When the recoil ejection of F from the surface of fluorinated α-Al2O3(1-102), with 8.2 terminal F and 8.2 bridging F per nm² (kick along the outward normal to the F atom, which has 1 F-Al bond to the surface and lies 0.01 Å below the highest atom, 1.22 nm² cell at 0 K) is calculated with DFT (r2SCAN) (remark: not checked against measurements), the neutral F removal energy at frozen geometry is 7.00 eV. We ran DD-r2SCAN on N_Si–Va_Si in diamond cubic Si (space group Fd3̄m) (net spin 1 μB at charge 0 and 0 μB at charge -1) (remark: the spin is unsure; a lower electronic state was found; such barriers missed their lab check, and real ones can be far lower) and found that its classical e⁻ capture barrier (CCD curve crossing, q_initial = 0) is 0.25 eV and its Marcus barrier for electron capture in charge state 0 is 0.00 eV. We ran optB88-vdW//rev-vdW-DF2 on the NiSi(010) surface step SiHF₃(ad) → SiHF₂(ad) + F(ad) (Ni/Si-terminated, cell edges b < a < c) (remark: not checked against measurements) and found that its ΔrE for separately adsorbed species is -0.55 eV. When B_Al–Va_Al in wurtzite AlN (space group P6₃mc) (charge 0, spin 3/2, about C1 symmetry, nucleus: Al with 4 N at 1.87 to 1.93 Å, 1.93 Å from the atom with the most spin) is calculated with PBEsol on HSE06 geometries, the e²qQ/h of ²⁷Al is 4.27 MHz and the Voronoi atomic spin population ρ is 0.001 electrons. When the aqueous cleavage of the Hf-O bond of Hf(OH)3-OHf(OH)3 (a cluster model of HfO2) by F⁻ (1 further explicit water, etchant at 1 mol/L, a path on which the metal first binds the new group) is calculated with ωB97M-V/SMD//B3LYP-D4 (remark: this method missed its lab check; includes the metal's uptake of water; the metal may hold too few waters; with so few waters the separated reactants lie too high, so the etchant seems too reactive; forms with a further bridge, which can be much lower, were left out), the electronic energy of the product complex relative to the isolated reactants is -111.4 kJ mol⁻¹. We ran ωB97M-V//ωB97X-D3(BJ) on the gas-phase dissociation CH2SiH3⁻ → SiH3CH + H⁻ (parent molecule: silylmethyl radical) (remark: not checked against measurements) and found that its dissociation energy D_0 is 4.64 eV. We ran a collision-limit estimate on CCSD(T)//PBE0-D3(BJ) on the gas-phase reaction Co(MeCp)(CO)2 → Co(CO)2 + MeCp (remark: not checked against measurements; a large T1 diagnostic) and found that its log10 of an upper bound on the high-pressure rate constant in s⁻¹ at 200 °C is -23.6, its log10 of an upper bound on the high-pressure rate constant in s⁻¹ at 300 °C is -16.0 and its log10 of an upper bound on the high-pressure rate constant in s⁻¹ at 400 °C is -10.7. When an O atom (bonded to 2 In and 2 Zn; 2.63 Å from the defect) at an O vacancy holding two H (charge 0; as two H on metals; the missing O was bonded to 2 In, 1 Ga and 1 Zn; nearest metals Ga at 2.0 Å, In at 2.4 Å, Zn at 2.4 Å, In at 2.5 Å and In at 3.2 Å) in amorphous In-Ga-Zn oxide (In:Ga:Zn = 4:1:1) is calculated with HSE06 on r2SCAN geometries (remark: such values missed their lab check; a learned potential made the glass), the C_Q(¹⁷O) is 3.12 MHz. We ran optB88-vdW//rev-vdW-DF2 on cyclo[C(CHC)CCHCHCH]* + O* → cyclo[C(CHC)CCCHCH]* + OH* on Rh(211) (remark: not checked against measurements) and found that its ΔrE for separately adsorbed species is 0.03 eV. When tetragonal LaCo₂B₂ (space group I4/mmm) (r2SCAN structure) is calculated with HSE06 + Boltzmann transport with a constant mean free path (remark: not checked against measurements), the orbital MR (B ⊥ I, Bλ = 100 T nm, three-axis average) is 0.62 %, the orbital MR (B ⊥ I, Bλ = 1000 T nm, three-axis average) is 18 %, the orbital contribution to the longitudinal magnetoresistance at Bλ = 100 T nm, averaged over x, y and z is 0.40 % and the orbital contribution to the longitudinal magnetoresistance at Bλ = 1000 T nm, averaged over x, y and z is 12 %. We ran r2SCAN+rVV10 on NH3 adsorbed on a free monolayer of MoS2 (coverage 0.72 per nm², intact) and found that its total Bader charge summed over the adsorbate atoms, net of nuclear charge is 0.03 e and its VL shift upon adsorption is -0.46 eV. We ran harmonic transition-state theory on RPBE//rev-vdW-DF2 on Mo(NH₃)(CO)* decomposition to Mo(NH₂)(CO)* + H* over Mo/N-terminated β-Mo₂N(001) and found that its log10 of the forward rate coefficient in s⁻¹ at 200 °C is 0.0, its log10 of the forward rate coefficient in s⁻¹ at 300 °C is 2.0, its log10 of the forward rate coefficient in s⁻¹ at 400 °C is 3.5 and its log10 of the site-normalized backward rate constant in s⁻¹ at unit coverages, 300 °C is -2.4. When the reaction C2H4* → CH2CH* + H* on Al/Co-terminated CoAl(110) is calculated with harmonic transition-state theory on r2SCAN+rVV10//rev-vdW-DF2 (remark: the same calculation in rev-vdW-DF2 missed its lab check on barriers; the slab's lower magnetic state isn't used), the log10 of the forward rate coefficient in s⁻¹ at 200 °C is 11.1, the log10 of the forward rate coefficient in s⁻¹ at 300 °C is 11.5, the log10 of the forward rate coefficient in s⁻¹ at 400 °C is 11.8, the log10 of the site-normalized backward rate constant in s⁻¹ at unit coverages, 300 °C is 8.3 and the log10 of the fraction of gas-phase collisions with the surface that lead to reaction at 300 °C is 0.0. We ran r2SCAN-D4//ωB97X-D3(BJ) on the gas-phase dissociative electron attachment e⁻ + Mo(tBu)F5 → Mo(tBu)F4⁻ + F (remark: not checked against measurements) and found that its 0 K thermochemical threshold energy is 1.32 eV. When the gas-phase ion-pair formation e⁻ + Ir(hfac)(C2H4)2 → Ir(C2H4)2⁺ + hfac⁻ + e⁻ (hfac: hexafluoroacetylacetonato) is calculated with PBE0-D3(BJ)//ωB97X-D3(BJ) (remark: not checked against measurements; a ground state's spin is unsure), the 0 K thermochemical threshold energy is 7.50 eV. When the gas-phase electron-impact dissociative ionization AlHI₂ + e⁻ → H⁺ + AlI₂ + 2e⁻ is calculated with CCSD(T)//ωB97X-D3(BJ) (remark: not checked against measurements), the 0 K thermochemical threshold energy is 17.01 eV. We ran PBE0-D3(BJ)//ωB97X-D3(BJ) on gaseous TiF2(NH2) (name: amidodifluorotitanium) (remark: not checked against measurements) and found that its vertical ionization energy is 8.41 eV, its AIE is 8.12 eV and its vertical electron affinity is 0.24 eV. We ran DFT (PBEsol) on polar orthorhombic HfO₂ whose cation sites are 6.25% La and 6.25% Sc, with 3.12% of the O sites vacant to compensate (stress-free, one quasi-random Hf28La2Sc2O62 cell) (remark: not checked against measurements) and found that its a-axis lattice parameter is 5.244 Å, its unit-cell parameter b is 5.035 Å and its c lattice parameter is 5.092 Å. We ran scalar-relativistic r2SCAN on an isolated neutral Cl–Cu atom pair (lowest electronic state found, spin-unrestricted) and found that its ⟨S²⟩(R = 1.1 Å) is 0.00, its ⟨S²⟩(R = 1.2 Å) is 0.00, its ⟨S²⟩(R = 1.3 Å) is 0.00, its ⟨S²⟩(R = 1.4 Å) is 0.00, its ⟨S²⟩(R = 1.5 Å) is 0.00 and its ⟨S²⟩(R = 1.6 Å) is 0.00. We ran r2SCAN+rVV10//rev-vdW-DF2 on the reaction SiF2* → SiF* + F* on Si-terminated IrSi(011) (axes b < a < c) (remark: not checked against measurements) and found that its ΔrE for separately adsorbed species is 0.20 eV. When MgPd2 (space group Pnma) (r2SCAN structure, axes b < a < c) is calculated with HSE06 + Boltzmann transport with a constant relaxation time (remark: the same calculation in r2SCAN missed its lab check on Hall coefficients for a constant mean free path; so anisotropic that a polycrystal's value can lie far from the mean), the low-field Hall coefficient R0 for H ∥ a at T = 295 K is -4.52 ×10⁻¹⁰ m³/C, the low-field ordinary Hall constant at 295 K for a field applied along the b direction (positive if hole-like) is -2.91 ×10⁻¹⁰ m³/C, the weak-field ordinary Hall constant at 295 K for a c-axis field (positive if hole-like) is -1.85 ×10⁻¹⁰ m³/C and the ordinary Hall coefficient R0 in the weak-field limit at 295 K, averaged over directions (negative for electron-like carriers) is -3.10 ×10⁻¹⁰ m³/C. When an In atom (bonded to 6 O; 3.35 Å from the defect) at interstitial H (charge +1; as a hydroxyl; nearest metals Zn at 2.2 Å, Ga at 2.5 Å, In at 2.6 Å, In at 2.9 Å and In at 2.9 Å) in amorphous mixed oxide of indium, gallium and zinc in the atomic proportions 3:1:2 is calculated with DFT (r2SCAN) (remark: not checked against measurements; a learned potential made the glass; without the cell's charged background, about 0.2 eV higher per unit of positive charge; with the core hole its sign may differ), the In 1s binding energy shift in the initial-state approximation, relative to the In mean in the pristine film is 0.10 eV and the In 1s BE shift (initial state only, same atom, defective minus pristine) is 0.04 eV. We ran collision theory for hard spheres 5 Å across on the gas-phase reaction Al(CH3CH(CH3)O)(CH3)2 + Si(OH)(CH3)(OSiH3)2 → Al(OSi(CH3)(OSiH3)2)(CH3)2 + CH3CH(CH3)OH (second reactant: a molecular model of a silanol beside a methyl; surface modeled: a low-k organosilicate) (remark: not checked against measurements; no saddle was found, and the real rate may be far lower; the pair has a much lower bound form, so the molecule may stay on the site instead) and found that its upper bound on log10(k∞/cm³ molecule⁻¹ s⁻¹) at 100 °C is -9.6, its upper bound on log10(k∞/cm³ molecule⁻¹ s⁻¹) at 200 °C is -9.5, its upper bound on log10(k∞/cm³ molecule⁻¹ s⁻¹) at 300 °C is -9.5 and its upper bound on log10(k∞/cm³ molecule⁻¹ s⁻¹) at 400 °C is -9.5. We ran hybrid DFT (HSE06) on Li_In in ZB InP (remark: a further charge may be stable) and found that its highest stable charge state is 0.00 e and its q_min (lowest stable charge state) is -2 e. When the gas-phase reaction W(NtBu)2(NMe2)2 → W(NtBu)2(NMe2) + NMe2 is calculated with a collision-limit estimate on ωB97M(2)//PBE0-D3(BJ) (remark: not checked against measurements), the log10 of an upper bound on the high-pressure rate constant in s⁻¹ at 200 °C is -19.4, the log10 of an upper bound on the high-pressure rate constant in s⁻¹ at 300 °C is -12.5 and the log10 of an upper bound on the high-pressure rate constant in s⁻¹ at 400 °C is -7.6. When the Mg_Al + O_i defect complex in cubic Al (space group Fm3̄m) (108-site supercell) is calculated with DFT (r2SCAN) (remark: not checked against measurements; only an order of magnitude, with no vibrational entropy), the log₁₀ Keq for the pairing reaction X + Y ⇌ XY at 100 °C (dilute limit, concentrations normalized per host atom) is 3.6 and the log₁₀ Keq for the pairing reaction X + Y ⇌ XY at 400 °C (dilute limit, concentrations normalized per host atom) is 2.3. When the aqueous cleavage of the Si-C bond of Si(OH)3-C≡CH (a cluster model of a low-k film, as made or after a plasma) by HF2⁻ (3 further explicit waters, etchant at 1 mol/L, associative path) is calculated with PBE0-D3(BJ)/SMD//B3LYP-D4 (remark: this method missed its lab check), the Gibbs free energy of the reactant complex relative to the separated reactants at 25 °C is 1.2 kJ mol⁻¹, the G_rel of the 1st TS (forming Si–F bond, 25 °C, zero at separated reactants) is 51.4 kJ mol⁻¹, the ΔG of the first intermediate (adduct) vs. separated reactants at 25 °C is 29.2 kJ mol⁻¹, the Gibbs energy of the second transition state relative to the separated reactants (Si-C breaks, 25 °C) is 60.0 kJ/mol, the G_rel of intermediate 2 after bond scission and attachment of a new group to the center (25 °C, reference: separated reactants) is 27.0 kJ mol⁻¹ and the free energy at 25 °C of the third activated complex (2 hydrogen transfers) with the separated reactants taken as zero is 32.4 kJ mol⁻¹. We ran HSE06 + Boltzmann transport with a constant mean free path on pyrite-type PtBi₂ (r2SCAN structure) (remark: not checked against measurements; without dispersion, so weakly bound layers or chains may lie too far apart) and found that its orbital MR (B ⊥ I, Bλ = 100 T nm, three-axis average) is 4.4 %, its orbital MR (B ⊥ I, Bλ = 1000 T nm, three-axis average) is 140 %, its orbital contribution to the longitudinal magnetoresistance at Bλ = 100 T nm, averaged over x, y and z is 1.6 % and its orbital contribution to the longitudinal magnetoresistance at Bλ = 1000 T nm, averaged over x, y and z is 25 %. We ran r2SCAN+rVV10 on Ru single atom on pristine 1T-phase HfSe₂ monolayer, free-standing (at the transition state for passing through) and found that its distance of the atom from the monolayer mid-plane is 0.51 Å, its Bader charge of Ru is -0.26 e, its Ru magnetic moment (Hirshfeld) is 0.00 μ_B, its net spin magnetization is 0 μ_B, its shortest Ru-Se distance is 2.39 Å and its shortest Ru-Hf distance is 2.49 Å. We ran r2SCAN-D4//ωB97X-D3(BJ) on the gas-phase dissociative electron attachment e⁻ + LaH(vinyl)2 → LaH(vinyl) + C2H3⁻ (remark: not checked against measurements) and found that its 0 K thermochemical threshold energy is 2.65 eV. We ran r2SCAN+rVV10//rev-vdW-DF2 on dissociation of adsorbed CO into C and O adatoms on the Si-terminated NbSi₂(101̄2) surface (remark: not checked against measurements; the surface itself rearranges) and found that its ΔrE for separately adsorbed species is -1.07 eV. We ran HSE06-D3(BJ)//r2SCAN+rVV10 on the reaction HfCl4 → HfCl3* + Cl* at a full inhibitor layer of aniline (bound by aniline + OH* → C6H6N* + H2O; 3.6 per nm²) on wurtzite-structure (B4) CoO(0001) with 5.7 bridging OH per nm², standing in for the native oxide of cobalt (1.40 nm² cell) (remark: not checked against measurements; from a constrained structure, not a true saddle; the constraint may raise the top) and found that its TS energy relative to separated reactants is -2.50 eV, its activation energy from the adsorbed state is 0.18 eV and its TS energy on the inhibited surface relative to that on the uninhibited surface, each at its best site is 0.47 eV.